Task: estimate the r2SCAN+D4 result for Cl2·H2O (I-4).
Answer: calculated min. direct gap 3.25 eV

Q: What does r2SCAN+rVV10 give for triclinic Sr4Ni11O25 (P-1)?
A: The ΔEf is -1.45 eV/atom.